Simulation summary

## YSc<sub>3</sub>Au<sub>2</sub> (Pmc2<sub>1</sub>, No. 26)
DFT-r2SCAN results
density of states at the Fermi level: 0.64 per eV per atom

## Sr2LaRhO6 (P21/c)
DFT-r2SCAN results
density of states at the Fermi level: 0.34 per eV per atom